Simulation summary

compound & symmetry & method & remark & enthalpy of formation [eV per atom] \\
\hline
TiNi4Cu3 & I4/mmm & r²SCAN & - & -0.1 \\
Sc₂InN₃ (scandium indium nitride) & Pmmn & PET-OMAD-S (machine-learned potential) & - & -1.3 \\
Na6TeSeH2 & Fm-3m & PBEsol+D3(BJ) & - & -0.8 \\
BrCs₂I₄Tl₃ & C2/m & PET-MAD-S 1.6+D3(BJ) (machine-learned potential) & - & -1.4 \\
CrRh2 & P-62m & GGA-PBEsol & - & -0.1 \\
In3PAsSb & Pm & WC & doubtful: it includes the strain energy of another functional's geometry & -0.1 \\
KHg₄As₃ (potassium mercury arsenide) & P4/mmm & SevenNet-l3i5 (machine-learned potential) & doubtful: it relaxed to a cell whose proportions differ from the given one's by over 8% & 0.0 \\
AlAs₂Ga₃In₂P₄ & C2 & r2SCAN+SOC & - & -0.5 \\